Simulation summary

Task: estimate the HSE06 result for CsRbAgAuSSe [P1] (remark: doubtful: the cells may differ in a second way, such as a distortion that only some of them made, so their differences needn't come from the stated change).
Answer: E_mix (ref. CsRbAg₂SSe and CsRbAu₂SSe, both Amm2) -11.56 meV per atom

Q: What does AM05 give for Cs2Rb2Ag3AuS2Se2 [P1] (remark: doubtful: it includes the strain energy of another functional's geometry)?
A: The E_mix (ref. CsRbAg₂SSe and CsRbAu₂SSe, both Amm2) is -4.541 meV per atom.